DFT results

Task: estimate the r²SCAN+U+rVV10 result for monoclinic CsRbCu4F12 (C2, No. 5).
Answer: E_f -2.1 eV per atom

Task: estimate the r²SCAN+U+rVV10 result for monoclinic BiCoMn2O6 (Pc, No. 7).
Answer: E_f -1.6 eV per atom

Task: estimate the r²SCAN+rVV10 result for Co2Zn (P-3m1).
Answer: magnetic moment per atom 0.0 μB/atom

Task: estimate the r²SCAN+rVV10 result for monoclinic Ag2CdSiTe2Se2 (C2, No. 5).
Answer: E_f -0.3 eV per atom

Q: What does r²SCAN+rVV10 give for hexagonal LaBi3O6 (P6/m, No. 175)?
A: The density is 7.86 g/cm³, the formation energy with respect to competing phases is 55 meV/atom and the atomisation energy per atom is 4.82 eV per atom.

Q: What does r²SCAN+rVV10 give for monoclinic PbZr3O2 (Pc, No. 7)?
A: The E_f is -2.0 eV per atom.

Q: What does r2SCAN give for orthorhombic ScGaSiO5 (Pnnm, No. 58)?
A: The magnetic moment per atom is 0.0 μB/atom.

Task: estimate the r2SCAN result for orthorhombic WFe2CoP2 (Pmn21, No. 31).
Answer: magnetic anisotropy field μ₀H_K calculated self-consistently with r²SCAN 8.2 T, magnetic hardness parameter κ (self-consistent r2SCAN) 2.27, upper bound on (BH)_max from self-consistent r2SCAN 128 kJ/m³ and magnetic polarization (J = μ_0M) from r2SCAN 0.80 T

Q: What does r²SCAN+rVV10 give for the (110) surface of AgSbTe (P21/c)?
A: The E_vac − E_VBM is 4.9 eV.

Q: What does r2SCAN give for tetragonal TaMoO4 (I41md, No. 109)?
A: The density is 7.96 g/cm³, the formation energy with respect to competing phases is 53 meV/atom and the atomisation energy per atom is 6.70 eV per atom.

Q: What does r2SCAN give for PdGa2O5 (C2/c)?
A: The density is 6.61 g/cm³, the formation energy with respect to competing phases is 19 meV/atom and the atomisation energy per atom is 4.45 eV per atom.

Task: estimate the r2SCAN result for tetragonal Fe5CoGaGe (P4/mmm, No. 123).
Answer: density 8.18 g/cm³, formation energy with respect to competing phases 39 meV/atom, atomisation energy per atom 4.45 eV per atom and N(E_F) 0.48 per eV per atom

Task: estimate the r²SCAN+rVV10 result for triclinic WOI2 (P-1, No. 2).
Answer: density 5.81 g/cm³, formation energy with respect to competing phases 53 meV/atom, atomisation energy per atom 4.41 eV per atom and N(E_F) 0.11 per eV per atom

Q: What does r2SCAN give for MgIn2SiN4 (Pc)?
A: The magnetic moment per atom is 0.0 μB/atom.

Task: estimate the r2SCAN result for CrP (Pnma).
Answer: maximum magnetic moment on an individual atom 2.32 Bohr magnetons, μ_0M 0.00 T, absolute value of the spin polarization at E_F 0.00 % and energy change from FM to the most stable non-FM ordering -70 meV per magnetic atom

Q: What does r²SCAN+rVV10 give for triclinic WP2Se7 (P-1, No. 2)?
A: The V/N is 25 Å3/atom.

Q: What does r²SCAN+DMFT at 600 K, paramagnetic give for triclinic CaTi4O8 (P-1, No. 2)?
A: The largest equal-time local moment along one axis in DMFT is 1.34 Bohr magnetons and the largest screened local moment along one axis from paramagnetic DMFT is 0.94 Bohr magnetons.

Q: What does r2SCAN give for hexagonal SmFeCo3B (P6/mmm, No. 191)?
A: The density is 8.49 g/cm³, the formation energy with respect to competing phases is 83 meV/atom and the N(E_F) is 0.75 per eV per atom.

Task: estimate the r²SCANh result for orthorhombic K2TiSe3 (Cmc21, No. 36).
Answer: magnetic moment per atom 0.0 μB/atom

Task: estimate the r²SCAN+rVV10 result for ZrO(C2O4) (Cccm).
Answer: E_f -2.1 eV per atom

Q: What does r2SCAN give for trigonal MnTc2O6 (P-31m, No. 162)?
A: The density is 6.56 g/cm³ and the atomisation energy per atom is 5.40 eV per atom.

Task: estimate the spin-polarised G0W0@r²SCAN result for BiNiO3 (R3) (start: r²SCAN).
Answer: r²SCAN-based G₀W₀ offset of the lowest unoccupied d level above the conduction band edge 1.59 eV

Task: estimate the PBEsol result for Fe2Co5Ga (P4/mmm).
Answer: V/N 11 Å3/atom

Q: What does r2SCAN give for Al2Ge (Pmma)?
A: The V/N is 19 Å3/atom.

Q: What does r2SCAN give for orthorhombic FeB (Cmcm, No. 63)?
A: The shear modulus is 180 GPa and the Young modulus is 437 GPa.
Experimentally, FeB (Pnma) has a Young's modulus of 343 GPa (298 K).

Task: estimate the r2SCAN result for the (331) surface of FePd6Au (Fm-3m).
Answer: surface energy γ 1.6 J/m^2

Task: estimate the r2SCAN result for orthorhombic LiAlH4(012) surface (Pnc2, No. 30).
Answer: surface energy γ 0.5 J/m^2

Task: estimate the r²SCAN+U result for FeSc2AlO6 (P31m).
Answer: V/N 11 Å3/atom

Q: What does r2SCAN give for orthorhombic NbCrPt5 (Amm2, No. 38)?
A: The E_f is -0.6 eV per atom.

Task: estimate the r2SCAN result for NaAu3Sn4 (P63mc).
Answer: density 9.42 g/cm³, formation energy with respect to competing phases 22 meV/atom, atomisation energy per atom 3.24 eV per atom and N(E_F) 0.28 per eV per atom

Q: What does r²SCAN+U give for rhombohedral HgNi3O4 (R-3m, No. 166)?
A: The density is 8.88 g/cm³ and the formation energy with respect to competing phases is 98 meV/atom.

Q: What does r2SCAN give for tetragonal YMnNiSi2 (P4/nmm, No. 129)?
A: The shear modulus is 77 GPa and the Young modulus is 188 GPa.